Simulation summary

Compound	Space group	Case	Functional	Formation energy [eV]
Ag2InGaTe2Se2	C2	neutral Ag vacancy, Ag-rich	r2SCAN+rVV10	0.5
europium indium nitride EuInN	P4/nmm	neutral N vacancy, nitrogen-rich environment	r2SCAN	1.4
Mg5SeS4	I4/mmm	neutral Mg vacancy, Mg-rich	r2SCAN	5.2
KAg3Te2	C2/m	neutral Ag vacancy, Ag-rich	r2SCAN+rVV10	0.3
Ag₂HgSiTe₃Se	Cm	neutral Se vacancy, selenium-rich environment	r2SCAN+rVV10	1.7
Ga₄SnSb₂Te	I4̄2m	neutral Te vacancy, tellurium-rich environment	r2SCAN	3.2
spinel ZnCr₂O₄	-	neutral O vacancy, oxygen-rich environment	r2SCAN	5.3
CuScS2	P3m1	neutral S vacancy, S-rich	r2SCAN	3.3
Ag₂GaBS₄	I4̄	neutral Ag vacancy, silver-rich environment	r2SCAN	0.8
Tl₃AsSe₃	R3m	neutral Se vacancy, selenium-rich environment	r2SCAN	1.5
Ba3PtZn2	Pnma	neutral Pt vacancy, Pt-rich	r2SCAN	2.2
V-phase Ti₄Ni₄Si₇	-	neutral Ti vacancy, titanium-rich environment	r2SCAN	3.0
lead bismuth telluride Pb₄Bi₂Te₇	R3̄m	neutral Te vacancy, tellurium-rich environment	r2SCAN+rVV10	1.9
nickel vanadium oxide NiVO₄	Cmcm	neutral O vacancy, oxygen-rich environment	r2SCAN+U	-0.2
intermetallic Y₂CuAg	P4/mmm	neutral Cu vacancy, copper-rich environment	r2SCAN	1.1
titanium zinc nitride Ti₄ZnN₂	Cmcm	neutral N vacancy, nitrogen-rich environment	r2SCAN	4.7
NiTeO4	P21/c	neutral Ni vacancy, Ni-rich	r2SCAN	4.8
Pr2NiIr	P21/m	neutral Ni vacancy, Ni-rich	r2SCAN	0.5
Hg₃Te₂S	Imm2	neutral Hg vacancy, mercury-rich environment	r2SCAN+rVV10	1.3
magnesium zinc tin oxide MgZnSnO₄	Imma	neutral O vacancy, oxygen-rich environment	r2SCAN	4.7
scandium tantalum nitride ScTaN₂	P4/mmm	neutral N vacancy, nitrogen-rich environment	r2SCAN	2.4
Ti₂CO	I4₁/amd	neutral O vacancy, oxygen-rich environment	r2SCAN	5.1
uranium hafnium zirconium nitride UHfZr₂N₄	R3m	neutral N vacancy, nitrogen-rich environment	r2SCAN	3.6
scandium indium sulfide ScInS₃	C2/m	neutral S vacancy, sulfur-rich environment	r2SCAN+rVV10	0.5